Calculated properties

Task: estimate the r2SCAN+U result for TlNi2GeVO7 (space group R-3).
Answer: shear modulus G 22 GPa and E 60 GPa

Task: estimate the r2SCAN meta-GGA result for Pt6Ni10SiTe31 (space group P3m1).
Answer: shear modulus G 22 GPa and E 57 GPa

Task: estimate the r2SCAN+rVV10 result for Bi3SbS6 (space group P2_1/m).
Answer: shear modulus G 11.6 GPa and E 31.2 GPa

Q: What does r2SCAN meta-GGA give for calcium lutetium hafnium nitride (CaLuHfN3) (space group P3_112)?
A: The shear modulus G is 140 GPa and the E is 333 GPa.

Q: What does r2SCAN meta-GGA give for SnB6 (space group P-3m1)?
A: The shear modulus G is 64 GPa and the E is 159 GPa.

Q: What does r2SCAN meta-GGA give for the Zr-Co-Bi compound ZrCoBi2 (space group P3m1)?
A: The shear modulus G is 43 GPa and the E is 111 GPa.

Task: estimate the r2SCAN meta-GGA result for Ta4Ir4Sr4Ba3KO24 (space group P-3m1).
Answer: shear modulus G 62 GPa and E 166 GPa

Q: What does r2SCAN meta-GGA give for strontium ruthenium silicide (SrRuSi2) (space group Cmcm)?
A: The shear modulus G is 59 GPa and the E is 144 GPa.